{"compound": "MgO", "space_group": "P3m1, no. 156", "system": "strained +2.4% in shear between [1-100] and [11-20]", "method": "rigid-ion Morse (force field)", "strain energy per atom [meV/atom]": 0.580, "τ [GPa]": 0.636}
{"compound": "ordered AlAs₀.₄Sb₀.₆", "space_group": "R-3m, no. 166", "system": "under biaxial strain of -2% in the (11-20) plane", "method": "DFT-PBEsol", "remark": "doubtful", "strain energy per atom [meV/atom]": 6.039}
{"compound": "PtSr₂H₄", "space_group": "I4/mmm, no. 139", "system": "under biaxial strain of -1% in the (001) plane", "method": "LDA+SOC", "strain energy per atom [meV/atom]": 0.932, "average of the two in-plane principal stresses (tension taken as positive) [GPa]": -1.121}
{"compound": "beta1-AlCu₃", "system": "+2% biaxial (111) strain at constant perpendicular cell length", "method": "PET-OMat-S (machine-learned potential)", "strain energy per atom [meV/atom]": 9.695, "average of the two in-plane principal stresses (tension taken as positive) [GPa]": 5.947}
{"compound": "ε-InAu₃", "system": "uniaxial strain ∥ [001]: -3%, transverse dimensions constant", "method": "DFT-PBEsol", "remark": "doubtful", "strain energy per atom [meV/atom]": 9.531}
{"compound": "InCdLiSe₃", "space_group": "Cm, no. 8", "system": "under biaxial strain of +2.4% in the (001) plane", "method": "DFT (LDA)", "strain energy per atom [meV/atom]": 4.686, "average of the two in-plane principal stresses (tension taken as positive) [GPa]": 1.234}
{"compound": "CuAlTe2", "space_group": "I-42d", "system": "-1.6% biaxial strain in the (001) plane", "method": "optB86b-vdW+U", "strain energy per atom [meV/atom]": 2.817, "average of the two in-plane principal stresses (tension taken as positive) [GPa]": -1.033}
{"compound": "In₃Ni₂", "space_group": "P-3m1, no. 164", "system": "under biaxial strain of +2% in the (11-20) plane", "method": "DFT-PBEsol", "remark": "doubtful", "strain energy per atom [meV/atom]": 7.626}
{"compound": "Ga2AlPAs2", "space_group": "I-4m2", "system": "-0.8% biaxial strain in the (001) plane", "method": "DFT (LDA)", "strain energy per atom [meV/atom]": 1.135, "average of the two in-plane principal stresses (tension taken as positive) [GPa]": -1.028}
{"compound": "Bi₂SnZn", "space_group": "I-42d, no. 122", "system": "[001] axis strained uniaxially by -1.5%", "method": "DFT-HSE06", "strain energy per atom [meV/atom]": 0.897, "tension-positive uniaxial stress [GPa]": -0.545}
{"compound": "Sc2Zr2FeRuCo2", "space_group": "I4mm", "system": "+1.2% biaxial strain in the (001) plane", "method": "PET-OMat-S (machine-learned potential)", "strain energy per atom [meV/atom]": 4.043, "average of the two in-plane principal stresses (tension taken as positive) [GPa]": 3.299}
{"compound": "Sn4Se3Te", "space_group": "R-3m", "system": "+1.5% biaxial strain in the (0001) plane, other dimensions held", "method": "HISS", "strain energy per atom [meV/atom]": 4.173, "average of the two in-plane principal stresses (tension taken as positive) [GPa]": 1.494}
{"compound": "MgSe", "space_group": "R3m, no. 160", "system": "[1-100] axis strained uniaxially by +3%", "method": "SCAN+rVV10", "strain energy per atom [meV/atom]": 3.525, "tension-positive uniaxial stress [GPa]": 1.525}
{"compound": "BiCdMgLi₂Sb", "space_group": "Pmm2, no. 25", "system": "strained +3.6% in shear between [001] and [100]", "method": "DFT-PBEsol", "strain energy per atom [meV/atom]": 2.659, "τ [GPa]": 0.947}
{"compound": "Ga₂InAsSb₂", "space_group": "P3m1, no. 156", "system": "under biaxial strain of -1.5% in the (10-10) plane", "method": "HISS", "strain energy per atom [meV/atom]": 4.821, "average of the two in-plane principal stresses (tension taken as positive) [GPa]": -1.868}
{"compound": "YScIn2N4", "space_group": "P2/m", "system": "+2.4% biaxial strain in the (001) plane, other dimensions held", "method": "DFT-r2SCAN", "strain energy per atom [meV/atom]": 19.32, "average of the two in-plane principal stresses (tension taken as positive) [GPa]": 9.879}
{"compound": "BeGeN2", "space_group": "I-42d", "system": "+1.6% biaxial strain in the (100) plane, other dimensions held", "method": "DFT-PBEsol", "strain energy per atom [meV/atom]": 6.083, "average of the two in-plane principal stresses (tension taken as positive) [GPa]": 7.114}
{"compound": "Sr3Ag2Mg2P4", "space_group": "P-3m1", "system": "+2% biaxial strain in the (10-10) plane, other dimensions held", "method": "DFT-r2SCAN", "strain energy per atom [meV/atom]": 7.816, "average of the two in-plane principal stresses (tension taken as positive) [GPa]": 2.560}
{"compound": "wurtzite ZnS", "space_group": "P6₃mc, no. 186", "system": "uniaxial strain ∥ [11-20]: +2.4%, transverse dimensions constant", "method": "DFT (LDA)", "strain energy per atom [meV/atom]": 4.418, "tension-positive uniaxial stress [GPa]": 3.021}
{"compound": "ScSr₂O₃Cl", "space_group": "P4/nmm, no. 129", "system": "[110] axis strained uniaxially by +1.5%", "method": "SevenNet-l3i5+D3(BJ) (machine-learned potential)", "strain energy per atom [meV/atom]": 1.721, "tension-positive uniaxial stress [GPa]": 2.182}
{"compound": "InTlNa₂F₆", "space_group": "R3, no. 146", "system": "strained +1.5% in shear between [0001] and [11-20]", "method": "SevenNet-0 (machine-learned potential)", "strain energy per atom [meV/atom]": 0.139, "τ [GPa]": 0.175}
{"compound": "Al₂BP₃", "space_group": "Imm2, no. 44", "system": "under biaxial strain of +1.5% in the (001) plane", "method": "DFT-r2SCAN", "strain energy per atom [meV/atom]": 4.371, "average of the two in-plane principal stresses (tension taken as positive) [GPa]": 2.687}
{"compound": "Ga₂InAlAs₃Sb", "space_group": "Amm2, no. 38", "system": "under biaxial strain of +4.5% in the (001) plane", "method": "r²SCAN+SOC", "strain energy per atom [meV/atom]": 28.77, "average of the two in-plane principal stresses (tension taken as positive) [GPa]": 3.768}
{"compound": "Cu₄Cs₄Te₃Se", "space_group": "Cm, no. 8", "system": "[100] axis strained uniaxially by -1.5%", "method": "PET-OMAD-S (machine-learned potential)", "strain energy per atom [meV/atom]": 0.448, "tension-positive uniaxial stress [GPa]": -0.233}
{"compound": "MgGeO₃ ilmenite", "system": "[0001] axis strained uniaxially by -3%", "method": "rigid-ion Morse (force field)", "strain energy per atom [meV/atom]": 7.849, "tension-positive uniaxial stress [GPa]": -8.477}
{"compound": "rhombohedral KNbO3", "space_group": "R3m", "system": "+1.6% biaxial strain in the (11-20) plane", "method": "AM05", "strain energy per atom [meV/atom]": 4.930, "average of the two in-plane principal stresses (tension taken as positive) [GPa]": 3.663}
{"compound": "AuPS₂", "space_group": "Pm, no. 6", "system": "under biaxial strain of +2% in the (100) plane", "method": "r²SCAN+D3(BJ)", "strain energy per atom [meV/atom]": 6.633, "average of the two in-plane principal stresses (tension taken as positive) [GPa]": 2.372}
{"compound": "rhombohedral LaAlO3", "space_group": "R-3c", "system": "-1% uniaxial strain along [11-20]", "method": "DFT-PBEsol", "strain energy per atom [meV/atom]": 0.613, "tension-positive uniaxial stress [GPa]": -1.939}
{"compound": "B₅P₃AsSb", "space_group": "R3m, no. 160", "system": "strained +3.6% in shear between [1-100] and [0001]", "method": "PET-OMat-S (machine-learned potential)", "strain energy per atom [meV/atom]": 5.901, "τ [GPa]": 3.732}
{"compound": "RbCO₃", "space_group": "R-3c, no. 167", "system": "-3.6% biaxial (11-20) strain at constant perpendicular cell length", "method": "DFT-r2SCAN", "strain energy per atom [meV/atom]": 6.025, "average of the two in-plane principal stresses (tension taken as positive) [GPa]": -1.490}
{"compound": "GeO₂", "space_group": "Ima2, no. 46", "system": "[100] axis strained uniaxially by +1%", "method": "DFT-PBEsol", "strain energy per atom [meV/atom]": 0.284, "tension-positive uniaxial stress [GPa]": 0.499}
{"compound": "Sc2S3", "space_group": "C2/m", "system": "-2.25% uniaxial strain along [010], other dimensions held", "method": "PET-OMat-S (machine-learned potential)", "strain energy per atom [meV/atom]": 4.355, "tension-positive uniaxial stress [GPa]": -2.958}